Computed values

At the r2SCAN+rVV10 level, intermetallic Mg2AuSn [P4/mmm] (remark: doubtful) shows a density of electronic states g(E) within roughly 0.2 eV on either side of the Fermi level of 0.297 states/eV per atom. At the HISS level, BaVAsO6 [P312] shows a calculated E_gap of 3.65 eV. According to HSEsol, ZrMnZn2Cu2 [Imm2] has a calculated E_gap of 0.00 eV. At the MACE-MPA-0 (machine-learned potential) level, substitutional Te on the Se site (5-fold site) in strontium lutetium copper selenide (SrLuCuSe3) [Cmcm] (1/18 substitution) shows a substitutional energy of 0.83 eV. According to SevenNet-l3i5 (machine-learned potential), the (10-10) face of hafnium aluminum arsenide (Hf6AlAs2) [P-62m] (18.8 Å thin film) has a surface energy per unit area of 1.12 J/m². At the r2SCAN+D3(BJ)-ATM+SOC level, a neutral Sb vacancy defect in YCu2Sb2S2O4 [I4/mmm] (supercell size: 44 atoms, reference: pure elements) (remark: doubtful: it includes the strain energy of another functional's geometry) shows an energy of formation of 2.70 eV. According to r2SCAN+SOC, a (11-20)-oriented intermetallic NbCu2 surface [P6/mmm] (6.4 Å thin film) has a surface energy per unit area of 2.35 J/m². At the r2SCAN+rVV10 level, a neutral Mo-on-Ni antisite (site 1 of 2) in D022 MoNi3 (supercell of 36 atoms) shows a density of electronic states g(E) within roughly 0.4 eV on either side of the Fermi level of 0.771 states/eV per atom. At the r²SCAN level, the (110) surface of RhPt2Zn3 [P4/mmm] (10.7 Å film) shows a vacuum work function of 4.98 eV. At the SG4 level, a (100)-oriented intermetallic Y2Pd2Cu3 surface [C2/m] (8.9 Å thin film) (remark: doubtful: it includes the strain energy of another functional's geometry) shows a surface energy per unit area of 1.41 J/m². According to r²SCAN, a neutral Si-on-Se antisite in a sheet of Si2Se (24-atom simulation cell, Se-rich chemical potentials) has an energy of formation of 2.59 eV. According to HSE, the (110) surface of HfZr3Au2 [P4mm] (4.6 Å film) (remark: doubtful: it includes the strain energy of another functional's geometry) has a surface energy per unit area of 1.87 J/m².